DFT results

1. (11-20)-oriented O3-TiNaO2 surface, film 4.5 angstroms in thickness: GGA-PBE WF 2.10 eV
2. (010)-oriented Al3Zn2 surface in Immm, film 14.2 angstroms in thickness: GGA-PBEsol WF 4.06 eV
3. CuPt, (11-20)-cut slab, ~10 Å slab cut parallel to the {110} planes of the cubic parent structure: GGA-PBE WF 4.86 eV
4. (11-20)-oriented ZrHfC2 surface in P-6m2, film 5.0 angstroms in thickness: GGA-PBEsol WF 3.58 eV